[r²SCAN+rVV10] monolayer MoS2 with 11.5 F per nm² adsorbed, lateral cell area of 1.40 nm² (remark: a rebuilt layer, which a real surface needn't reach; from a provisional projection; its electronic state is in doubt): mean Mo–S back-bond ICOHP on the unmodified surface (bonds that stay intact, surface Mo later lifted and bonded to 4 added F) = -3.46 eV, average ICOHP of the intact Mo–S back bonds after modification for a lifted surface Mo atom bonded to 4 added F = -4.58 eV